Simulation summary

With r2SCAN+rVV10, we obtain for SnO$_2$(110) with a Pd(001) overlayer (remark: this method failed a lab check: a work of adhesion's change between two substrates) a work of separation of 1.71 J/m^2, a work of adhesion W$_{ad}$ (at most 2γ_metal) of 1.71 J/m^2 and a wetting angle of 101 degrees. With r2SCAN+rVV10, we obtain for P63/mmc WS2(0001) on F-43m SiGe(110) a work of separation of 0.28 J/m^2, a minimum interfacial distance of 3.29 Å and an interface dipole potential of -0.01 eV.